Computed values

formula; symmetry; system; method; remark; theoretical band-gap energy [eV]; expt.
NaIn₂GaI₄; No. 10; under uniaxial strain of +1.5% in the [001] direction, other dimensions fixed; TM; -; 1.1; -
Heusler Co₂MnSb; No. 225; under 3 GPa pressure; DFT-HSE06; -; 0.0; -
AgZn₂Ga; No. 160; -; DFT-HSE06; -; 0.0; -
LuBS3; C2/m; -; DFT-HSE06; -; 2.3; -
Sr₂Sc₂Si₂PN₅; No. 1; -; DFT-HSE06; -; 3.3; -
NaAuICl; No. 160; -; evGW@r²SCAN; -; 5.7; -
rock-salt gallium telluride; No. 225; strained +2.25% in shear between [001] and [110]; rSCAN; -; 0.0; unstrained GaTe (layered, C2/m): band gap = 1.8 eV (0 K)
Hg2SSe; I41/amd; at 2 GPa; N12-SX; -; 0.0; -
GaAlAs₂; No. 25; constrained to the GaAlP₂ lattice; DD-PBE0; -; 1.6; -
rock-salt TiC; Fm-3m; +0.75% uniaxial strain along [001]; HSE03; -; 0.0; -
HfSnS₄; No. 8; -; HSE06+D3(BJ); -; 1.8; -
BaMg₃Se₄; No. 194; -; GLLB-SC; -; 3.3; -
Li₃InAl₂Se₆; No. 82; -; DFT-HSE06; -; 3.4; -
K2Ca2BiAs; P4mm; +0.75% biaxial strain in the (001) plane; DFT-HSE06; -; 1.6; -
Mg₂Sc₂MoWO₈; No. 12; under 15 GPa pressure; HISS; "not the ground state; doubtful"; 2.4; -
CaLaPdZn; No. 38; -; DFT-HSE06; -; 0.0; -